Simulation summary

Calculations on BAs-based alloy (BP fraction: 15%, dopant: Be, doping level: 10^18.82/cm³, growth temp.: 900 °C, anion share: 0.33) with VASP (PBEsol) (remark: in holes, at the solubility limit) yield a base-10 logarithm of the doping limit per cm³ of 19.80. With VASP (PBEsol with hybrid band edges), we obtain for SnSe, doped with 10^18.9 cm⁻³ Na, grown at 400 °C with anion share 1 and 10^−3 bar of hydrogen (remark: in holes, at the solubility limit) a base-10 logarithm of the doping limit per cm³ of 19.78.